r2SCAN+rVV10 run on NaGe₁₀MoTe₈Se₄(10-11) surface (P3m1) finished: surface energy = 0.44 J/m2
r2SCAN+rVV10 run on gallium aluminum arsenide Ga₇AlAs₈ (F-43m), (110) surface finished: surface energy = 0.88 J/m2
DFT (r2SCAN) run on Ni₁₃Pt₁₁ intermetallic (P-3m1), (10-10) surface finished: surface energy = 2.10 J/m2
DFT (r2SCAN) run on SrCa₂AlO₄F(100) surface (I4/mcm) finished: surface energy = 1.34 J/m2
DFT (r2SCAN) run on LiMg2Hf9N12 (P-3m1), (10-11) surface finished: surface energy = 1.64 J/m2
DFT (r2SCAN) run on MgHgAs4 (F222), (010) surface finished: surface energy = 0.45 J/m2
DFT (r2SCAN) run on Ti2Co2AlSi (P21/m), (10-1) surface finished: surface energy = 2.04 J/m2
DFT (r2SCAN) run on hafnium zirconium aluminum nitride Hf₂ZrAlN (Cmcm), (001) surface finished: surface energy = 2.04 J/m2
r2SCAN+U run on La17GdCu6O36 (C2/m), (11-2) surface finished: surface energy = 1.06 J/m2
DFT (r2SCAN) run on CaZrN2 (R-3m), (10-14) surface finished: surface energy = 1.06 J/m2
DFT (r2SCAN) run on NdBN₃H₃(10-11) surface (P6₃/m), different surface termination (remark: may be polar) finished: surface energy = 1.24 J/m2
r2SCAN+rVV10 run on nickel boride Ni₃B (Pnma), (011) surface, non-spin-polarized finished: surface energy = 2.84 J/m2
DFT (r2SCAN) run on iron aluminum silicide Fe₃Al₂Si₄ (Cmcm), (130) surface, non-spin-polarized finished: surface energy = 2.19 J/m2
DFT (r2SCAN) run on TaWFeCoGeSi (P1), (11-1) surface, no spin (remark: may be polar) finished: surface energy = 2.70 J/m2
r2SCAN+rVV10 run on rubidium platinum telluride Rb₂PtTe₂ (Immm), (010) surface finished: surface energy = 0.45 J/m2
DFT (PBEsol) run on scandium hafnium tantalum silicide Sc₂Hf₂TaSi₃ (Cmcm), (011) surface finished: surface energy = 1.84 J/m2
DFT (PBEsol) run on VW₄Ge₂Si(310) surface (I4/mcm) finished: surface energy = 2.49 J/m2
DFT (PBEsol) run on MgSi4C4O (P3m1), (11-20) surface finished: surface energy = 2.88 J/m2
DFT (r2SCAN) run on Nb3WB4 (Amm2), (211) surface finished: surface energy = 3.00 J/m2
DFT (r2SCAN) run on Ga₉Ge₂SiBiAs₅(11-1) surface (Cm) finished: surface energy = 0.65 J/m2
DFT (r2SCAN) run on tantalum nitride Ta₂N₃ (Cmcm), (011) surface finished: surface energy = 1.51 J/m2
DFT (r2SCAN) run on In₁₉AlSb₄As₁₆(1-11) surface (P1) finished: surface energy = 0.48 J/m2
DFT (r2SCAN) run on TiTaFe₄Al₂ intermetallic (P4/mmm), (101) surface finished: surface energy = 2.56 J/m2
DFT (r2SCAN) run on La₂BC(001) surface (P2₁/m) finished: surface energy = 0.46 J/m2
DFT (r2SCAN) run on nickel aluminum titanium oxide NiAl₆TiO₁₂ (R3), (11-26) surface (remark: may be polar) finished: surface energy = 2.02 J/m2
r2SCAN+rVV10 run on CsXe₃₄I(10-11) surface (P-6m2) finished: surface energy = 0.08 J/m2
DFT (r2SCAN) run on SnTa₂TeO₁₀(110) surface (P1) finished: surface energy = 1.12 J/m2
DFT (r2SCAN) run on HfTaPd₆ intermetallic (P6₃/mmc), (20-21) surface finished: surface energy = 1.98 J/m2
r2SCAN+rVV10 run on cesium aluminum telluride CsAlTe₂ (I-42d), (101) surface finished: surface energy = 0.38 J/m2
DFT (r2SCAN) run on copper gold silicide Cu₁₁Au₇Si₂ (C2), (021) surface finished: surface energy = 1.22 J/m2
DFT (r2SCAN) run on LuSc3Sb4 (Pm-3m), (310) surface finished: surface energy = 0.79 J/m2
r2SCAN+rVV10 run on (CO₂)(TeF₆) (Cmmm), (010) surface finished: surface energy = 0.11 J/m2